With r²SCAN molecular dynamics, we obtain for one impact of a neutral 15 eV Ar atom on rearranged form of amorphous Si3N4 with F and NH (incident along the normal, on a line that passes 1.77 Å from H 0.7 Å above the top and 1.30 Å from N at the top, slab at 0 K, depths below the host's highest atom, negative above it) (remark: one trajectory, not a mean; a learned potential made the glass) a slab kinetic energy at 236.8 fs of 4.58 eV.
Calculations on Pt-doped Ru(10$\bar{1}$1) (one substitutional dopant, site 0.3 Å below the surface) with rev-vdW-DF2 (remark: this method missed its lab check on pure metals) yield a ΔE$_{sub}$ (Pt from Pt(s), Ru to Ru(s)) of -0.73 eV and an E$_{segr}$ from a like site at 4.4 Å depth to this site (negative if exothermic) of -0.71 eV.
Calculations on scandium trialuminide (Al$_{3}$Sc) (space group Pm$\bar{3}$m, cubic) (L12 structure, in shear on (001) along [100], other stresses relaxed) with r²SCAN (remark: past the first instability in r2SCAN) yield a ρv² of the slowest elastic wave under 24.5% shear strain of 7.4 GPa and a ρv² of the slowest elastic wave under 28% shear strain of 3.9 GPa.
Calculations on interstitial O near the interface of Al2O3 on cation-terminated In0.5Ga0.5As(001) (0.7 Å into the In0.5Ga0.5As from interface 2, the lower cation-terminated (001) face of In0.5Ga0.5As against Al2O3, bonded to 1 As + 1 In at charge +2, bonded to 1 Al + 1 Ga + 1 In at charge -2) with HSE (remark: one site in one model; this method missed its lab check) yield an isotropic As-75 hyperfine coupling constant of the atom with the largest spin density, charge state +1 of 48.4 MHz.
Calculations on an O atom (bonded to 2 Si at 1.62 to 1.69 Å with an angle of 140°; 3.4 Å from the defect's centre; 1.0 Å into the amorphous SiO2 from the Si/SiO2 interface at the channel's upper face) at a Si dangling bond (backed by three Si) (charge -1; 0.2 Å into the Si from the Si/SiO2 interface at the channel's upper face) in a stack of (001) silicon with Hf$_{0.5}$Zr$_{0.5}$O$_{2}$ over an interlayer of SiO$_{2}$ with PBEsol ΔSCF on HSE06 geometries (remark: atoms' shifts narrowly missed their lab check; one small model of the interface) yield an O 1s BE shift vs. the same atom without the defect of -0.44 eV, an O 1s ΔBE, initial-state part (with defect minus without, same atom) of -0.45 eV and an O 1s ΔBE, final-state part (with defect minus without, same atom) of 0.01 eV.
With optB86b-vdW on r²SCAN geometries, we obtain for dissolved Cr in TaC (space group Fm-3m) (rich limits set by the pure elements or spontaneous vacancies, ignoring other compounds) (remark: not checked against measurements) a Q$_{int}$ (equilibrium, Ta-rich, from the most stable site) of 7.23 eV and a Q$_{int}$ (equilibrium, C-rich, from the most stable site) of 7.83 eV.
With r²SCAN+rVV10, we obtain for the reaction H(g) → H(surface) on initially unpassivated cubic TaN(100) with hydrogen adsorbed to an areal density of 5.2 atoms/nm² (0.77 nm² cell) (remark: not checked against measurements; r2SCAN+rVV10's magnetism here may be an artefact; the slab may be too thin; the starting surface has a lower form) an average reaction energy from zero to this coverage of -2.74 eV.
Calculations on Ag substituting for Zn next to a missing Zn atom in wurtzite zinc oxide (space group P6$_{3}$mc, hexagonal) (charge +1, spin 1, about C1 symmetry, nucleus: Zn with 4 O at 1.94 to 2.02 Å, 3.97 Å from the atom with the most spin) with r²SCAN on HSE06 geometries (remark: the ground state is unsure; the isotropic part lacks core polarization) yield an isotropic hyperfine coupling constant of ⁶⁷Zn of -10.5 MHz and a ⁶⁷Zn anisotropic hyperfine constant b (A∥ = a + 2b) of -1.26 MHz.